r²SCAN predicts that orthorhombic Ti2AuN (150) (Cmcm) has a surface energy of 1.8 J/m2.